Q: What does RPBE//rev-vdW-DF2 give for Si₂H₆ adsorbed on O-precovered Mo(110) with 10.7 O atoms per nm² (cell cross-section 1.12 nm^2) (remark: the same calculation in rev-vdW-DF2 missed its lab check on clean surfaces; the layer rearranges into a higher form than its reference, and a lower one may exist; an adsorbate has partly split; an adsorbed state may be short-lived; it may split as it lands; the layer has a lower arrangement that the search missed)?
A: The surface binding energy of the adsorbate, Eb (negative if bound) is 0.31 eV.

Q: What does PBEsol + Kubo-Greenwood give for randomly placed O atoms on N sites in HfN (Fm-3m) (5.8 per 100 lattice sites, or 12% of the N sites, atoms at rest, averaged over directions) (remark: not checked against measurements)?
A: The residual (zero-temperature) resistivity is 12.7 micro-ohm cm and the residual resistivity per unit defect concentration is 2.2 μΩ cm per % of sites.

Q: What does r²SCAN+rVV10 give for the etch step (*Si)3Si• + CF3I(g) → (*Si)3SiI + CF3(g) (the dangling bond taking I from CF3I) on slab of Si(111) whose top-layer atoms are each capped with one H (supercell cross-section 1.15 nm²) (remark: its k-points omit Γ, so the gap may be too wide)?
A: The vacuum-aligned lowest unoccupied level of the product slab, free of gaseous products is -3.79 eV.

Q: What does r²SCAN+rVV10 give for a free-standing (100) film of 6 cation layers cut from cubic (fluorite, Fm-3m) CeO2 (with 2 H2O taken up on each face per 29 Å² cell) (remark: not checked against measurements)?
A: The mean QTAIM charge of the cations in cation plane 1 from the surface (top and bottom averaged) is 2.43 e, the mean QTAIM charge of the cations in cation plane 2 from the surface (top and bottom averaged) is 2.38 e and the mean QTAIM charge of the cations in cation plane 3 from the surface (top and bottom averaged) is 2.38 e.

Q: What does ωB97M-V/C-PCM//B3LYP-D4 give for Si–Si bond oxidation by H₂O₂ in water (Si(SiH₃)(SnH₃)(OH)-SiH₃ cluster model of SiGeSn) (oxidation in a single elementary step, 1 molar etchant, 3 more waters included explicitly) (remark: this method missed its lab check)?
A: The Gibbs free energy of the reactant complex relative to the separated reactants at 25 °C is 30.4 kJ/mol and the Gibbs free energy change from the separated reactants to the product complex at 25 °C is -497.2 kJ/mol.

Task: estimate the harmonic transition-state theory on r²SCAN+rVV10//rev-vdW-DF2 result for the reaction AlH3F* → AlH2F* + H* on Al-terminated γ-TiAl(110) (remark: the same calculation in rev-vdW-DF2 missed its lab check on barriers; a bond is so stretched that an adsorbate may be little more than its pieces; the slab's lower magnetic state isn't used).
Answer: log10(k1/s⁻¹), forward step, T = 200 °C 10.9, log10(k1/s⁻¹), forward step, T = 300 °C 11.3, log10(k1/s⁻¹), forward step, T = 400 °C 11.6 and 300 °C reverse rate constant per site at unit coverages, log10(k/s⁻¹) 9.7

Q: What does HSE06 on r²SCAN geometries give for an In atom (with a share of the trapped electrons; neighbours O at 2.12, 2.13, 2.22, 2.28 and 2.52 Å; nearest metal Zn at 2.67 Å; 1.97 Å from the defect) at an O vacancy (charge 0; the missing O was bonded to 2 In and 2 Zn; nearest metals In at 2.0 Å, Zn at 2.0 Å, Zn at 2.1 Å, In at 2.4 Å and Zn at 3.4 Å) in a-In-Zn-O (cation ratio In:Zn = 1:2) (remark: such values missed their lab check, which had only other elements; a learned potential made the glass; it may ionize in a larger cell)?
A: The ¹¹⁵In quadrupolar coupling constant C_Q is 204 MHz and the asymmetry parameter of the nuclear quadrupole interaction is 0.30.

Q: What does r²SCAN-D4//ωB97X-D3(BJ) give for gaseous As(CF3)3 (name: tris(trifluoromethyl)arsine)?
A: The adiabatic ionization potential is 10.18 eV.